According to r2SCAN, F on O's site in amorphous InGaZnO4 (cooled at 270 K/ps) (charge -1, as a fluoride ion, with two electrons trapped near it, with F bonded to Ga at 1.90 Å, In at 2.26 Å, In at 2.27 Å) (remark: a learned potential made the glass; in a larger cell the conduction band may take its electrons) has a highest harmonic LVM wavenumber of the defect in a rigid host of 460 cm⁻¹ and a net charge on that F (Bader partitioning) of -0.82 e.